| Compound | Case | Method | Remark | s-channel spin population in the atom's projector augmented-wave sphere [electrons] | p contribution to the atom's net spin in its projector augmented-wave (PAW) sphere [electrons] | net spin of d character in the atom's projector augmented-wave sphere [electrons] |
|---|---|---|---|---|---|---|
| amorphous multicomponent oxide with In, Ga and Zn cations in a mole ratio of 1:3:6 | Zn atom (neighbours O at 1.93, 1.95, 2.02, 2.25 and 2.32 Å; nearest metal Ga at 2.99 Å; 5.19 Å from the defect) at an O vacancy holding one H (charge 0; as H on metal; the missing O was bonded to 2 Ga and 2 Zn; nearest metals Ga at 1.8 Å, Ga at 2.1 Å, Zn at 2.5 Å, Zn at 2.9 Å and Zn at 2.9 Å) | HSE06 on r²SCAN geometries | a learned potential made the glass; this form is never the stable one in HSE06 | 0.003 | 0.002 | 0.001 |
| low-density amorphous structure of InGaZnO4 at 5.53 grams per cubic centimetre | In atom (neighbours O at 2.08, 2.16, 2.17, 2.22, 2.27 and 2.30 Å; nearest metal Zn at 3.01 Å; 4.14 Å from the defect) at an O vacancy with one H 2.1 Å away (charge 0; as H on metal; the missing O was bonded to 2 In and 1 Zn; the metals nearest to the vacant site are In at 2.1 Å, In at 2.1 Å, Zn at 2.4 Å, Zn at 3.6 Å and Zn at 3.6 Å) | r2SCAN | a learned potential made the glass; the structure isn't a minimum in HSE06; it may ionize in a larger cell; this form is never the stable one in HSE06 | 0.005 | 0.003 | 0.001 |